Compound	Symmetry	Case	Functional	Remark	Substitutional energy [eV]
BiSbAs2	R3m	Ge substituting for Sb, 1 in 7	HSE06+D3(BJ)	-	0.0
Zn₃Se₂Te	P3m1	bromine replacing selenium (site 1 of 2), 1/8 substitution	HSE06	doubtful: it includes the strain energy of another functional's geometry	1.7
InGa3As3Sb	P3m1	Ge substituting for Ga (next to 1 As and 3 Sb), 1 in 12	r²SCAN+SOC	doubtful: it includes the strain energy of another functional's geometry	1.1
Li₂HgBr₄	P4̄2m	gallium replacing mercury, 1/4 substitution	r²SCAN	-	0.0
Ru3CuAl4	Pmmm	Zn substituting for Al (next to 6 Al and 8 Ru), 1 in 16	PET-MAD-S 1.6 (machine-learned potential)	-	1.6
VPdNi4	F-43m	Co substituting for Pd, 1 in 4	r²SCAN	doubtful: a missing or small moment may come from starting with too little spin, or none	0.5
Ag₅Cu₃	Pmm2	gold replacing copper (site 2 of 2), 1/12 substitution	HSE06	doubtful: it includes the strain energy of another functional's geometry	-0.2
Ba₂MgGa₇	P4̄m2	silver replacing magnesium, 1/4 substitution	SevenNet-l3i5 (machine-learned potential)	-	0.1
YB₂C	Pbam	sulfur replacing boron (next to 1 B and 2 C), 1/16 substitution	r²SCAN+SOC	doubtful: it includes the strain energy of another functional's geometry	2.6
GaGeSb	P3̄m1	silicon replacing germanium, 1/8 substitution	vdW-DF2	-	0.3
Nb₂Fe₃Co	R3̄m	manganese replacing cobalt, 1/4 substitution	PBEsol	-	0.1
Sc₅SbTe₄	I4/m	selenium replacing tellurium, 1/12 substitution	r²SCAN	-	-1.0
CaNi2Ga	C2/m	Na substituting for Ca (20-fold site), 1 in 9	r²SCAN	-	1.0
Y₂ZrSb₃	I4/mmm	lead replacing antimony (next to 2 Y and 4 Zr), 1/15 substitution	PET-OMat-S (machine-learned potential)	-	1.0
AgAlSe₂	P4̄m2	zinc replacing silver, 1/8 substitution	SevenNet-0 (machine-learned potential)	-	-0.7
L21 TiCo₂Al	-	strontium replacing titanium, 1/8 substitution	PET-OMat-S (machine-learned potential)	-	4.6